Calculations on an O atom (of a hydroxyl; neighbours Zn at 2.00 Å (which has 5 O), Ga at 2.05 Å (6 O), In at 2.25 Å (6 O); H at 0.975 Å; 0.97 Å from the defect) at interstitial H (charge -1; as a hydroxyl; nearest metals Zn at 2.5 Å, Ga at 2.8 Å, In at 2.9 Å, Zn at 3.0 Å and Ga at 3.1 Å) in InGaZnO$_4$ quenched into the amorphous state at 270 K ps⁻¹ with r2SCAN meta-GGA (remark: not checked against measurements; a learned potential made the glass; metals trap two of the electrons, and in HSE06 such forms are almost never as stable as charge +1; includes a lasting rearrangement of the glass; without the cell's charged background, about 0.2 eV higher per unit of positive charge; with the core hole its sign may differ) yield an initial-state oxygen 1s core-electron binding energy minus its mean value in the film without defects of 0.59 eV and an initial-state O 1s core-level binding energy shift relative to the same atom in the defect-free structure of 1.22 eV.